Computed values

GGA-PBEsol predicts that the barium copper rhodium nitride Ba2CuRhN2 (space group Pmmm) has an intrinsic (phonon-limited) resistivity along the easy transport direction at 300 K of 5.71 micro-ohm cm, a ratio of the resistivity along the least conductive direction to that along the most conductive of 40.32, a ρph(77 K) from Ziman's resistivity formula of 2.44 micro-ohm cm, a phonon-limited temperature coefficient of resistivity α (300 K) of 0.403 % per K, a Drude transport lifetime τtr at T = 300 K of 27.4 fs and a plasma frequency (PBEsol) of 3.42 eV. r2SCAN meta-GGA gives the platinum gallium aluminum silicide Pt3Ga2Al3Si (space group P3m1) a volume per atom of 17 A^3/atom.